Calculated properties

When the (010) surface of MoWSi4 (Cmmm) (t_film = 3.9 Å) is calculated with DFT (PBEsol), the vacuum work function is 4.46 eV.

When a (100) film of TaWGe2Si2 (about 8 Å thick (on the ordered crystal's own axes), with Pt for the outermost Ge) is calculated with DFT (PBE), the vacuum work function is 4.78 eV.